According to r2SCAN+D3(BJ)-ATM, the aluminum tin selenide Al<sub>2</sub>SnSe (I-42d, #122) has a lowest zone-center optical phonon frequency (negative if imaginary) of 70.13 cm^-1, an average ε<sub>∞</sub> of 11.07 and a directionally averaged long-wavelength refractive index of 3.328. At the vdW-DF2 level, LaYSc<sub>2</sub>Au<sub>4</sub>In<sub>4</sub> (C2/m, #12) shows a V/N of 25.3 Å³/atom. According to vdW-DF2, Hg<sub>3</sub>As<sub>2</sub>I<sub>2</sub> (C2/m, #12) (under an applied pressure of 2 GPa) (remark: without LO-TO splitting) has an ω<sub>max</sub>(Γ) of 214 cm^-1. At the rVV10 level, Ge2S3Te (Pmn21) (on the lattice of Sn2S3Te) shows a calculated electronic band gap of 0.00 eV. According to r2SCAN+SOC, the Y-Mg compound Y<sub>5</sub>Mg (P-6m2, #187) has a density of states within about 0.2 eV of the Fermi energy of 1.741 states/eV per atom. According to PBEsol, MgBeGe<sub>2</sub>P<sub>4</sub> (I-4, #82) has an E<sub>form</sub> of -0.24 eV per atom. According to HSE06, CsLiSeO<sub>4</sub> (F-43m, #216) has a calculated minimum direct energy gap of 6.148 eV. According to HSE06, CoPt3Ni4 (P4/mmm) (remark: doubtful: it relaxed to a cell whose proportions differ from the given one's by over 8%) has a calculated electronic band gap of 0.00 eV. According to PET-OMat-S+D3(BJ) (machine-learned potential), the magnesium indium selenide Mg<sub>3</sub>In<sub>2</sub>Se<sub>6</sub> (R3, #146) has a V/N of 27.4 Å³/atom. At the PBEsol level, the Pt-Cu-Ag compound PtCuAg<sub>2</sub> (P4mm, #99) shows a lowest zone-center optical phonon frequency (negative if imaginary) of 88.22 cm^-1, a phonon-induced electrical resistivity parallel to the basal plane at 300 K of 3.226 μΩ·cm, a c-axis electron-phonon resistivity at 300 K of 3.772 μΩ·cm, a λ<sub>ep</sub> of 0.148 and an electronic MFP λ<sub>e</sub> (T = 300 K) of 29.61 nm. According to HSE06, the lanthanum arsenide La<sub>3</sub>As<sub>2</sub> (C2/m, #12) has a V/N of 33.8 Å³/atom. According to r²SCAN, the Mg-Sc-Pt-Cu compound MgScPtCu (F-43m, #216) has a V/N of 16.3 Å³/atom. At the r²SCAN level, K<sub>2</sub>RhO<sub>2</sub>F (P-3m1, #164) shows a lowest zone-center optical phonon frequency (negative if imaginary) of 103.7 cm^-1, a Tr(κ<sub>L</sub>)/3 at 300 K of 10.99 W/(m·K), a phonon thermal conductivity perpendicular to the c-axis at 300 K of 13.88 W/(m·K), a κ<sub>L</sub>,c(300 K) of 5.227 W/(m·K) and a κ<sub>l</sub>,avg (300 K, no isotope scattering) of 11.13 W/(m·K). At the optB88-vdW level, L12 MnNi<sub>3</sub> (Pm-3m, #221) ((001)-plane biaxial strain: -1.6%) shows a calculated electronic band gap of 0.00 eV. When unstrained MnNi3 (ordered fcc, Pm-3m) is measured, the band gap is 0 eV (metallic, no gap). At the r²SCAN level, TaNb4Mo (Cmmm) shows a V/N of 17.5 Å³/atom. According to rVV10, Hf3S2Se2Te2 (P3m1) has an E<sub>form</sub> of -1.23 eV per atom.